cubic F₆NbZn (space group Fm3̄m), (001) in-plane biaxial strain of -1.5% by WC => calculated E_gap 0.00 eV
hexagonal Mg₂O₅Sc₂ (space group P6₃/mmc), -4.5% [11̄00] uniaxial strain, lateral dimensions fixed by r2SCAN => calculated E_gap 3.30 eV
CaSn4Se5 (space group R-3m) by HSEsol => calculated E_gap 0.18 eV
rhombohedral CuInSn₆ (space group R3̄), -3.6% [11̄00] uniaxial strain, lateral dimensions fixed by r2SCAN+SOC => calculated E_gap 0.00 eV
orthorhombic CrMoNi₁₂Pt₂ (space group Cmmm), +3% shear deformation between [001] and [010] by PBEsol => calculated E_gap 0.00 eV
monoclinic Nb₄O₁₂PbSr (space group P2/m) by N12-SX => calculated E_gap 4.05 eV
monoclinic strontium tungstate (space group P2/c), -1.5% axial strain in the [001] direction by HSE06 => calculated E_gap 4.72 eV
triclinic C₁₀H₁₂N₂O₈S₂ (space group P1̄) by r2SCANh => calculated E_gap 4.77 eV
monoclinic AsAuSe₂Y₄ (space group P2/m), +1.6% [010] uniaxial strain, lateral dimensions fixed by r2SCAN => calculated E_gap 0.00 eV
monoclinic AgCuSe₄Y₂ (space group Pm), (001) in-plane biaxial strain of +2.4% by HSE06 => calculated E_gap 2.16 eV
cubic AuSn (space group Pm3̄m) by PBEsol => calculated E_gap 0.00 eV; vs expt.: AuSn (B8_1, P63/mmc): band gap 0 eV (a metal, no gap)
triclinic C₁₀H₁₀Au₂Cl₂N₂Se₂ (space group P1̄) by HSE06+D3 => calculated E_gap 2.95 eV
tetragonal AlAs₂GaN₄ (space group I4̄) by HSE06 => calculated E_gap 0.00 eV
monoclinic Se₇Ta₂TeTi₂ (space group Pm), in the unit cell of Hf₂Ta₂Se₇Te by TM => calculated E_gap 0.00 eV
orthorhombic K₂PdSe₂ (space group Cmc2₁) by LDA => calculated E_gap 0.86 eV
orthorhombic AgGaS₄Zn₂ (space group Fmm2) by PBEsol => calculated E_gap 1.46 eV